Within LDA, Pt<sub>6</sub>Ge<sub>2</sub>Si (P-62m) is found to have a density of states within about 0.2 eV of the Fermi level of 0.208 states/eV per atom.
Within PBEsol, AgCuO (silver copper oxide) (Cmcm) is found to have a calculated smallest direct gap of 1.000 eV.
ordered Mg<sub>0.5</sub>Cd<sub>0.25</sub>Zn<sub>0.25</sub>S (I-42m) (+1.2% isotropic strain within the (001) plane) was studied in HSE06@PBE, where its calculated band gap equals 3.2 eV.
ZnSiN<sub>2</sub> (P3m1) (6 GPa) was studied in PBE, where its volume equals 10 Å³/atom.
ordered Zn<sub>0.5</sub>Hg<sub>0.5</sub>Se<sub>0.75</sub>Te<sub>0.25</sub> (Pm) (+2.4% axial strain along [100] at fixed cross-section) was studied in PBEsol, where its energy relative to the unstrained cell equals 4.663 meV/atom and its uniaxial stress, positive in tension equals 2.292 GPa.
Ru2PtAgAl2 (P4mm) was studied in SevenNet-0 (machine-learned potential) (remark: doubtful: it relaxed to a cell whose proportions differ from the given one's by over 8%), where its shear modulus (Hill average) equals 42.40 GPa, its Young's modulus (Hill average) equals 118.8 GPa, its elastic constant C11 equals 231.8 GPa, its elastic constant C12 equals 154.6 GPa, its elastic constant C13 equals 195.9 GPa and its elastic constant C33 equals 294.2 GPa.
Within PET-OMat-S (machine-learned potential), Hg2Zn5S6Te (R3m) is found to have a formation energy of -0.5 eV/atom.
Within PBEsol, CoPt<sub>3</sub>Ni<sub>4</sub>Si<sub>8</sub> (cobalt platinum nickel silicide) (Pm) is found to have a density of states within about 0.4 eV of the Fermi level of 0.277 states/eV per atom.